Computed values

compound & symmetry & case & method & result \\
\hline
MgZr₉In₂ & P4/mmm, no. 123 & neutral nitrogen in an interstitial position (Nᵢ), 24-atom cell, from the pure elements & DFT (PBEsol) & ΔEf -3.4 eV \\
Hf2Zr3CrN6 & P-3m1 & Mo substituting for Hf, 1 in 6 & hybrid DFT (HSE06) & substitutional energy 2.6 eV \\